Calculated properties

formula	space group	method	cell volume per atom [Å^3/atom]
NaCa2Se	P4/nmm	r2SCAN meta-GGA	33.5